DFT-HSE06 run on W in Pm-3n, (311) surface, 3.6 Å film (remark: doubtful: it includes the strain energy of another functional's geometry) finished: surface formation energy = 3.75 J/m2 [lab value: W (Im-3m): mean surface energy 2.8 J/m² (solid-vapor surface)]
DFT-r2SCAN run on Ge₃SSeTe(010) surface in Cm, No. 8, 5.9 Å film finished: electron affinity = 4.19 eV